According to r²SCAN, sigma-5 (310)[001] symmetric tilt grain boundary in fcc Ir with Co impurity (one impurity atom per 0.94 nm²) (remark: not checked against measurements) has an energy change on moving the solute from a substitutional site in bulk Ir to the free-surface site where cleavage leaves it of 0.15 eV.